When a neutral Bi vacancy in BaCuBiTe3 (P-1) (36-atom cell) is calculated with r2SCAN+D3(BJ)-ATM (remark: doubtful), the total magnetic moment per cell is 0.371 μB and the maximum atom-resolved spin moment is 0.035 μB. When Fe<sub>6</sub>Ge<sub>2</sub>P (No. 189) is calculated with OFR2, the N(E) within ~0.4 eV of E<sub>F</sub> is 0.683 states/eV per atom, the spin polarization near E<sub>F</sub> is -73.64 % and the maximum atom-resolved spin moment is 2.311 μB. When the (100) surface plane of orthorhombic gersdorffite (NiAsS) (11.2-Å-thick slab) is calculated with HSE12s, the E<sub>vac</sub> − E<sub>F</sub> is 5.39 eV. When Si substituting for Ge (next to 3 Ge, 2 Ni, 2 Pd and 2 Zr) in Zr2PdNiGe4 (Pm) (1 in 16) is calculated with GGA-PBEsol, the N(E) within ~0.4 eV of E<sub>F</sub> is 0.366 states/eV per atom. When a neutral missing Te atom (next to 3 Ba, 2 Ca and 1 Sn) in Ba<sub>2</sub>CaSnTe<sub>4</sub> (No. 10) (32-atom supercell, referenced to the pure elements) is calculated with r²SCAN, the E<sub>f</sub> is 3.91 eV. When a neutral missing Ta atom in Ti<sub>3</sub>TaSn<sub>2</sub> (No. 164) (54-atom supercell, referenced to the pure elements) is calculated with r²SCAN, the E<sub>f</sub> is 1.59 eV. We ran DFT-LDA on the (001) surface plane of TiVGe (No. 129) (14.0-Å-thick slab) (remark: doubtful) and found that its E<sub>vac</sub> − E<sub>F</sub> is 3.33 eV. When a (101) slab of EuAgSeF (≈11 Å thick, Se → S substitution at the outermost Se sites) is calculated with GGA-PBEsol, the N(E) within ~0.2 eV of E<sub>F</sub> is 2.541 states/eV per atom, the spin polarization near E<sub>F</sub> is 98.47 % and the maximum atom-resolved spin moment is 6.721 μB. We ran r²SCAN on a neutral He interstitial in Sr<sub>3</sub>Si<sub>5</sub> (No. 157) (cell size N<sub>atoms</sub> = 24) and found that its N(E) within ~0.4 eV of E<sub>F</sub> is 0.267 states/eV per atom. We ran PBEsol+D3 on MgCd<sub>4</sub>Te<sub>5</sub> (No. 160) and found that its theoretical E<sub>g</sub> is 0.87 eV. When Mg<sub>7</sub>Sc (No. 225) is calculated with DFT-LDA, the N(E) within ~0.4 eV of E<sub>F</sub> is 0.757 states/eV per atom. We ran r²SCAN on Pd<sub>6</sub>Ga<sub>6</sub>AlCd<sub>2</sub> (No. 148) (remark: doubtful) and found that its N(E) within ~0.4 eV of E<sub>F</sub> is 0.325 states/eV per atom. When the (110) surface of Y3Au2Ga (P4/mmm) (7.5 Å film) is calculated with HISS (remark: doubtful: it includes the strain energy of another functional's geometry), the surface formation energy is 1.13 J/m^2. When LiAg<sub>3</sub>Cu<sub>2</sub>P<sub>2</sub>S<sub>8</sub> (No. 5) is calculated with sX-LDA (remark: doubtful: it includes the strain energy of another functional's geometry), the enthalpy of mixing ΔH<sub>mix</sub> from the Aem2 end members Ag<sub>2</sub>CuPS<sub>4</sub> and Li<sub>2</sub>CuPS<sub>4</sub> is -4.382 meV/atom. We ran GGA-PBEsol on the (100) surface plane of Pb<sub>3</sub>Sn<sub>2</sub>S<sub>4</sub>Se (No. 107) (8.3-Å-thick slab) and found that its average nearest-neighbor distance ⟨d<sub>NN</sub>⟩ is 2.704 Å, its slab thickness between the outermost nuclei is 7.591 Å and its minimum distance between any two atoms is 2.637 Å. When Ta substituting for Ca in SrCaRh2Ge2 (P4mm) (1 in 4) is calculated with MS0 (remark: doubtful: it includes the strain energy of another functional's geometry), the energy of substitution is 1.95 eV.